{"compound": "MgB2GeO6", "space_group": "R-3", "system": "+3% biaxial strain in the (11-20) plane", "method": "HSE06+BSE", "electron–hole binding energy of the lowest direct excitonic state [eV]": 0.754, "E_opt (first bright exciton) [eV]": 5.495, "real part of the complex refractive index at 589 nm with excitonic effects": 1.846}
{"compound": "Sr2HgO3", "space_group": "R-3m", "system": "on the lattice of Ba2HgO3", "method": "HSE06+BSE", "electron–hole binding energy of the lowest direct excitonic state [eV]": 1.017, "E_opt (first bright exciton) [eV]": 2.702}
{"compound": "tetragonal barium peroxide", "space_group": "I4/mmm", "system": "+1.5% uniaxial strain along [110]", "method": "HSE06+BSE", "electron–hole binding energy of the lowest direct excitonic state [eV]": 0.722, "real part of the complex refractive index at 589 nm with excitonic effects": 1.921, "measured": "unstrained BaO2 (I4/mmm): refractive index 1.775 (at 589 nm, middle principal value)"}
{"compound": "t-lanthanum vanadate", "method": "HSE06+BSE", "remark": "doubtful", "electron–hole binding energy of the lowest direct excitonic state [eV]": 1.319, "E_opt (first bright exciton) [eV]": 3.654, "real part of the complex refractive index at 589 nm with excitonic effects": 2.063}
{"compound": "KLi2VO4", "space_group": "I-42m", "system": "at 2.5 GPa", "method": "HSE06+BSE", "electron–hole binding energy of the lowest direct excitonic state [eV]": 2.467, "E_opt (first bright exciton) [eV]": 3.570, "real part of the complex refractive index at 589 nm with excitonic effects": 1.927}
{"compound": "zircon-type hafnium silicate", "system": "-1% biaxial strain in the (110) plane", "method": "HSE06+BSE", "electron–hole binding energy of the lowest direct excitonic state [eV]": 1.051, "E_opt (first bright exciton) [eV]": 6.596, "real part of the complex refractive index at 589 nm with excitonic effects": 2.008}
{"compound": "tantalum pentoxide", "space_group": "C2/m", "system": "+2% biaxial strain in the (100) plane", "method": "HSE06+BSE", "electron–hole binding energy of the lowest direct excitonic state [eV]": 0.719, "E_opt (first bright exciton) [eV]": 3.579, "real part of the complex refractive index at 589 nm with excitonic effects": 2.164, "measured": "unstrained Ta2O5 (phase not stated): refractive index 2.27 (at 488 nm)"}
{"compound": "SrCdS2O8", "space_group": "R-3", "method": "HSE06+BSE", "electron–hole binding energy of the lowest direct excitonic state [eV]": 0.889, "real part of the complex refractive index at 589 nm with excitonic effects": 1.765}
{"compound": "Li2SrI4", "space_group": "C2/m", "method": "G0W0+BSE", "electron–hole binding energy of the lowest direct excitonic state [eV]": 1.057, "E_opt (first bright exciton) [eV]": 5.365, "real part of the complex refractive index at 589 nm with excitonic effects": 1.871}
{"compound": "Na2InBiCl6", "space_group": "R3", "method": "HSE06+BSE", "electron–hole binding energy of the lowest direct excitonic state [eV]": 0.900, "E_opt (first bright exciton) [eV]": 2.976, "real part of the complex refractive index at 589 nm with excitonic effects": 2.293}
{"compound": "lanthanum yttrium oxide", "space_group": "P3m1", "system": "-2.25% biaxial strain in the (0001) plane, other dimensions held", "method": "HSE06+BSE", "remark": "doubtful", "electron–hole binding energy of the lowest direct excitonic state [eV]": 0.645, "E_opt (first bright exciton) [eV]": 5.377, "real part of the complex refractive index at 589 nm with excitonic effects": 2.200}
{"compound": "KRb2InF4", "space_group": "Pm", "method": "HSE06+BSE", "electron–hole binding energy of the lowest direct excitonic state [eV]": 1.272, "E_opt (first bright exciton) [eV]": 3.226, "real part of the complex refractive index at 589 nm with excitonic effects": 1.918}
{"compound": "magnesium metasilicate post-perovskite", "method": "HSE06+BSE", "electron–hole binding energy of the lowest direct excitonic state [eV]": 0.506, "E_opt (first bright exciton) [eV]": 6.533, "real part of the complex refractive index at 589 nm with excitonic effects": 1.817, "measured": "MgSiO3 (enstatite): refractive index 1.66 (at 589 nm, single listed value)"}
{"compound": "ilmenite-type sodium niobate", "space_group": "R-3", "system": "-1% biaxial strain in the (0001) plane", "method": "HSE06+BSE", "electron–hole binding energy of the lowest direct excitonic state [eV]": 1.275, "E_opt (first bright exciton) [eV]": 4.606, "real part of the complex refractive index at 589 nm with excitonic effects": 2.116}
{"compound": "Na2SnTeO6", "space_group": "R3", "system": "+1% uniaxial strain along [0001]", "method": "HSE06+BSE", "electron–hole binding energy of the lowest direct excitonic state [eV]": 0.873, "real part of the complex refractive index at 589 nm with excitonic effects": 1.905}
{"compound": "ScC3O6H3", "space_group": "R3m", "method": "HSE06+BSE", "electron–hole binding energy of the lowest direct excitonic state [eV]": 1.455, "E_opt (first bright exciton) [eV]": 4.580, "real part of the complex refractive index at 589 nm with excitonic effects": 1.939}